Computed values

When the reaction OH* + aniline → NHPh* + H2O on Si0.5Ge0.5(100), with OH on each dimer's Si and H on its Ge, on alternate sides of the row (lateral cell area 1.22 nm², under 10 Pa of gas) is calculated with transition-state theory on HSE06-D3(BJ)//r²SCAN+rVV10 (remark: r2SCAN+rVV10 missed its lab check on sticking probabilities; one random arrangement of the alloy; with estimated vibrations), the Arrhenius activation energy Ea with the adsorbed state as initial state, T = 250 °C is 1.54 eV, the log k (base 10, k in s⁻¹) for the surface reaction from the adsorbed state at 250 °C is -2.8, the lg(k_rev/s⁻¹), T = 250 °C is -0.4 and the log10 of the reactive sticking coefficient at 250 °C is -13.5.

When an O atom (bonded to 1 In and 2 Ga; to 1 In, 1 Ga and 2 Zn without the defect; 2.53 Å from the defect) at interstitial H (charge -1; as a hydroxyl; nearest metals Ga at 2.4 Å, In at 2.4 Å, Zn at 2.4 Å, In at 2.7 Å and Ga at 3.4 Å) in amorphous InGaZnO4 cooled from the melt at 3 K/ps is calculated with HSE06 on r²SCAN geometries (remark: such values missed their lab check; a learned potential made the glass; metals trap two of the electrons, and in HSE06 such forms are almost never as stable as charge +1; includes a lasting rearrangement of the glass), the nuclear quadrupole coupling constant C_Q of ¹⁷O is 5.44 MHz.

When an isolated Lu⁰–Ir⁰ atom pair (lowest-energy electronic solution found, head-on encounter, energy as ECM) is calculated with scalar-relativistic CCSD(T) (remark: not checked against measurements; lacks spin-orbit coupling, which matters here), the apsis of the collision at 1 eV is 1.726 Å and the apsis of the collision at 3 eV is 1.680 Å.

When the surface reaction SiCl3_ads → SiCl2_ads + Cl_ads on single-crystal W(110) is calculated with RPBE//rev-vdW-DF2 (remark: not checked against measurements), the energy change of the surface reaction, each species adsorbed on its own is -0.55 eV.

We ran ωB97X-D3(BJ) on gaseous HfCl(OMe)⁻ (doublet, anion of: chloro(methoxo)hafnium) and found that its zero-point energy is 1.133 eV, its lowest harmonic frequency is 34 cm⁻¹ and its highest vibrational frequency in the harmonic approximation is 3025 cm⁻¹.

We ran r²SCAN-D4//ωB97X-D3(BJ) on gaseous Zr(iPr)(OMe)3 (name: isopropyltrimethoxozirconium) (remark: not checked against measurements) and found that its IE_v is 7.54 eV and its adiabatic ionization potential is 6.82 eV.

When Ta_3/CH3–Si(111) (one CH3 on each top-layer Si atom) (not reacted with the substrate) is calculated with r²SCAN+rVV10 (remark: this method missed its lab check; may include a change of the surface itself; rests on an intact structure that is metastable against reacting with the surface), the energy of the heaped or upright form less the flat-lying form is -0.82 eV.

We ran scalar-relativistic MP2 on an isolated K⁰–Ca⁰ atom pair (pair energy minus the sum of the isolated-atom energies, lowest state found) (remark: not checked against measurements) and found that its interaction potential at an internuclear distance of 1.8 Å is 8.450 eV, its interaction potential at an internuclear distance of 2 Å is 5.352 eV, its interaction potential at an internuclear distance of 2.2 Å is 3.636 eV, its interaction potential at an internuclear distance of 2.4 Å is 2.564 eV, its interaction potential at an internuclear distance of 2.6 Å is 1.798 eV and its interaction potential at an internuclear distance of 2.8 Å is 1.217 eV.

We ran HSE06 on r²SCAN geometries on a Ga atom (bonded to 5 O; 3.62 Å from the defect) at interstitial H (charge -1; as H on metal; nearest metals Ga at 1.6 Å, Ga at 2.8 Å, Ga at 2.9 Å, Ga at 3.0 Å and Ga at 3.2 Å) in am-Ga2O3 (remark: such values missed their lab check; a learned potential made the glass; usually not the lowest form at this charge) and found that its ⁷¹Ga quadrupole coupling constant (C_Q) is -10.1 MHz.

When C on Si's site next to interstitial H in β-Si3N4 (space group P63/m) (net spin 0 μB at charge +1 and 1 μB at charge 0) is calculated with r2SCAN (remark: one charge is never the lowest (negative U); one vibration describes it poorly; such barriers missed their lab check, and real ones can be far lower), the electron capture barrier Eb (classical, CCD, initial charge state q = +1) is 2.48 eV, the ΔEb for e⁻ capture (Marcus), initial charge state +1 is 0.59 eV, the height of the crossing point above the initial-state minimum in the configuration coordinate diagram, hole capture at q = 0 is 0.66 eV and the Eb (Marcus), hole capture, q = 0 is 0.33 eV.

When 1T-PtS2 (monolayer, free-standing), defect: Al adatom is calculated with HSE06 (remark: the same atoms are lower as another defect; such sites, shapes and spins missed their lab check), the Al height above the top atomic layer in charge state +1 is 1.91 Å, the Al Bader charge, charge state +1 is 0.91 e, the total spin magnetization for charge state 0 is 1 Bohr magnetons, the d(Al–S) to the nearest neighbour at q = 0 is 2.19 Å, the Al height above the top atomic layer in charge state 0 is 0.33 Å and the Al Bader charge, charge state 0 is 2.27 e.

We ran ωB97M-V//ωB97X-D3(BJ) on the unimolecular decomposition of the free IrO cation to O + Ir⁺ (remark: not checked against measurements; a ground state's spin is unsure) and found that its dissociation energy D_0 is 4.04 eV.

When S solute at the Σ9 (221)[1-10] STGB in fcc Rh (with 1.15 solute atoms per square nanometre) is calculated with PBEsol (remark: the same calculation in r2SCAN missed its lab check), the segregation energy at the most stable site, relative to the most stable site in bulk Rh (negative = bound) is -1.69 eV.

We ran harmonic transition-state theory on rev-vdW-DF2 on scission of surface-bound CH3C(C)NCHCHN into surface-bound CH3CC and NCHCHN on the Al/Ni termination of NiAl(110) (remark: this method missed its lab check on barriers) and found that its log10 of the forward rate constant in s⁻¹ at 200 °C is 2.5, its log10 of the forward rate constant in s⁻¹ at 300 °C is 4.3, its log10 of the forward rate constant in s⁻¹ at 400 °C is 5.7 and its log10(k_rev/s⁻¹) at 300 °C, per site at unit coverages is 3.9.

We ran harmonic transition-state theory on optB88-vdW//rev-vdW-DF2 on scission of surface-bound Ir(CH2CHCH2)3 into surface-bound Ir(CH2CHCH2)2 and CH2CHCH2 on the Al/Ir termination of IrAl(110) (remark: the same calculation in rev-vdW-DF2 missed its lab check on barriers; a bond is so stretched that an adsorbate may be little more than its pieces; only an estimate, as no saddle converged) and found that its log10(k_rev/s⁻¹) at 300 °C, per site at unit coverages is -14.9.

We ran CCSD(T)//ωB97X-D3(BJ) on the gas-phase dissociative ionization e⁻ + SbH2Br → SbHBr⁺ + H + 2 e⁻ (remark: not checked against measurements) and found that its thermochemical threshold at 0 K is 10.96 eV.

We ran HSE06 + Boltzmann transport with a constant relaxation time on delta-Ga (space group R-3m, #166) (relaxed using the r2SCAN functional) (remark: the same calculation in r2SCAN missed its lab check on Hall coefficients for a constant mean free path; the mean Hall coefficient's sign depends on the scattering that is assumed) and found that its ordinary low-field Hall coefficient RH for B ∥ a at 295 K (negative for electrons) is 0.291 ×10⁻¹⁰ m³/C, its low-field ordinary Hall coefficient RH at 295 K for B ∥ c is 1.81 ×10⁻¹⁰ m³/C and its ordinary RH at 295 K (low-field limit, directional average, negative if electron-like) is 0.796 ×10⁻¹⁰ m³/C.

When Al randomly substituted for Ru in Al3Ru2 (space group I4/mmm, #139) (Ru-site fraction 30%, overall site fraction 12.0/100, no phonons, direction-averaged) is calculated with PBEsol + Kubo-Greenwood (remark: not checked against measurements; the true value may be far higher, owing to localization), the ρ0 is 327 μΩ-cm and the residual electrical resistivity normalized by defect concentration is 27 μΩ cm per % of sites.

We ran transition-state theory on CCSD(T)//PBE0-D3(BJ) on the gas-phase reaction SiH3(NSi2H6) + NH3 → SiH3(NH2) + disilazane (NSi2H6: disilylamido) (remark: not checked against measurements; the barrier from the reactants' complex may be much higher) and found that its base-10 logarithm of the per-molecule reaction rate in s⁻¹ at 200 °C and p(co-reactant) = 100 Pa is -11.7, its base-10 logarithm of the per-molecule reaction rate in s⁻¹ at 300 °C and p(co-reactant) = 100 Pa is -9.2 and its base-10 logarithm of the per-molecule reaction rate in s⁻¹ at 400 °C and p(co-reactant) = 100 Pa is -7.5.

When adsorbed TiF on Si/Ti-terminated Ti5Si3(0001) is calculated with rev-vdW-DF2, the adsorbate net charge from Bader charge analysis is 0.34 e, the work function change upon adsorption at one adsorbate per 1.44 nm² is -0.19 eV and the wavenumber of the stiffest harmonic adsorbate mode is 430 cm⁻¹.

We ran HSE06 on r²SCAN+rVV10 geometries on zinc-blende Al0.67Sc0.33N doped with 12.5% Be on the cation sublattice and compensated by 4.17% vacancies on the N sublattice (fully relaxed, single Al26Sc16Be6N46 SQS) (remark: not checked against measurements) and found that its ΔE_VBM with respect to the wurtzite phase (aligned at anion sites) is -0.20 eV and its shift of the conduction band minimum from its wurtzite-phase value, referenced to the anions is 0.05 eV.

We ran r2SCAN on an O atom (bonded to 2 Ga and 1 Zn; 3.73 Å from the defect) at an O vacancy holding one H (charge -1; as H on metal; the missing O was bonded to 2 Ga and 1 Zn; nearest metals Ga at 1.9 Å, Zn at 1.9 Å, Ga at 2.4 Å, Zn at 3.2 Å and Ga at 3.3 Å) in amorphous GaZnO_x (Ga/Zn = 1/1) (remark: not checked against measurements; a learned potential made the glass; metals trap two of the electrons, and in HSE06 such forms are almost never as stable as charge +1; without the cell's charged background, about 0.2 eV higher per unit of positive charge; with the core hole its sign may differ) and found that its initial-state O 1s core-level shift (CLS) from the mean O binding energy in the defect-free film is 0.00 eV and its O 1s binding energy shift without final-state effects, relative to the same atom in the absence of the defect is -0.07 eV.

When an O atom (bonded to 1 In, 2 Ga and 1 Zn; 2.48 Å from the defect) at an O vacancy holding one H (charge +1; as H on metal; the missing O was bonded to 1 Ga and 3 Zn; nearest metals Zn at 1.7 Å, Zn at 1.9 Å, Zn at 2.1 Å, Ga at 2.7 Å and In at 3.5 Å) in amorphous mixed oxide of indium, gallium and zinc in the atomic proportions 1:2:1 is calculated with LAK on r²SCAN geometries (remark: such values missed their lab check; a learned potential made the glass; the sign means little, as η is near 1), the nuclear quadrupole coupling constant C_Q of ¹⁷O is -2.33 MHz.

When the reaction B(CH3)3(g) → B(CH3)2* + CH3* (dissociative adsorption) at two neighbouring atoms of a step's edge (bare Si and bare Si) on otherwise H-covered 4H-SiC(000-1) with bilayer steps (2.62 nm² cell) is calculated with RPBE//r²SCAN+rVV10 (remark: r2SCAN+rVV10 missed its lab check on barriers; a spin crossing wasn't calculated), the ΔE‡ (from the adsorbed state) is 0.35 eV and the activation energy of the reverse reaction is 1.55 eV.

We ran r²SCAN + Boltzmann transport with a constant mean free path on A15 Mo3Si (space group Pm-3n, #223) (relaxed using the r2SCAN functional) (remark: not checked against measurements) and found that its transverse orbital magnetoresistance Δρ/ρ at Bλ = 100 T nm (averaged over three axes) is 1.8 %, its transverse orbital magnetoresistance Δρ/ρ at Bλ = 1000 T nm (averaged over three axes) is 36 %, its longitudinal orbital MR ratio [ρ(B) − ρ(0)]/ρ(0) at Bℓ = 100 T nm, three-axis mean is 0.25 % and its longitudinal orbital MR ratio [ρ(B) − ρ(0)]/ρ(0) at Bℓ = 1000 T nm, three-axis mean is 2.9 %.

When the Ti-B pair (Ti on Cu's site and interstitial B) in Cu (space group Fm-3m) (108-site supercell, 2.14 Å apart, sharing 4 host neighbours, B beside 5 Cu) is calculated with r2SCAN, the minimum B-Cu distance is 1.90 Å.

We ran r²SCAN+rVV10 with HSE06 band edges on the O_S defect in 3R-MoS2 (at the 3a Wyckoff position with 3 Mo nearest neighbours, average distance 2.40 Å) and found that its only thermodynamically stable charge state is 0.00 e.

When Te diffusion in the fcc Ag matrix, away from grain boundaries is calculated with r2SCAN (remark: this method missed its lab check), the migration energy of the Te–vacancy pair on Ag sites is 0.67 eV.

We ran HSE06 on r²SCAN geometries on an O atom (bonded to 1 In and 2 Ga; 3.98 Å from the defect) at an O vacancy holding one H (charge +1; as H on metal; the missing O was bonded to 3 In; nearest metals In at 2.0 Å, In at 2.1 Å, In at 2.5 Å, Ga at 3.2 Å and In at 3.5 Å) in amorphous In-Ga oxide (In:Ga = 1:1) (remark: such values missed their lab check; a learned potential made the glass) and found that its nuclear quadrupole coupling constant C_Q of ¹⁷O is 6.42 MHz.

When the gas-phase ion-pair formation e⁻ + i-C3F7I → CF3CFICF2⁺ + F⁻ + e⁻ (parent molecule: heptafluoro-2-iodopropane) is calculated with PBE0-D3(BJ)//ωB97X-D3(BJ) (remark: not checked against measurements), the thermochemical threshold at 0 K is 10.06 eV.

We ran r²SCAN+rVV10//rev-vdW-DF2 on Ta(CH3)3Cl2 adspecies on the Si termination of TaSi2(10-12) (remark: the same calculation in rev-vdW-DF2 missed its lab check on binding energies) and found that its harmonic-oscillator adsorption free energy at 10 Pa, 200 °C is 0.50 eV, its harmonic-oscillator adsorption free energy at 10 Pa, 300 °C is 0.86 eV and its harmonic-oscillator adsorption free energy at 10 Pa, 400 °C is 1.21 eV.

When perovskite SrTiO3 with 1 Ge for Ti in 4 formula units (stress-free, space group P4/m, pseudocubic axes a ≤ b ≤ c) is calculated with r²SCAN+rVV10 (remark: this method missed its lab check; omits the quantum motion that keeps real SrTiO3 non-polar), the frequency of the soft mode polarized along a is 100 cm⁻¹, the frequency of the soft mode polarized along b is 100 cm⁻¹, the c-axis soft-mode frequency is 122 cm⁻¹, the soft-mode share of the a-axis lattice permittivity is 0.80, the fractional soft-mode contribution to ε_ion along b is 0.80 and the relative weight of the soft mode in the phonon part of the permittivity (E ∥ c) is 0.80.